Computed values

According to GGA-PBEsol, beryllium mercury sulfide (BeHgS2) in P-4m2 (remark: doubtful: the cell and its end members may not have kept one structure) has a mixing energy relative to BeS and HgS in the F-43m structure of 81.38 meV/atom.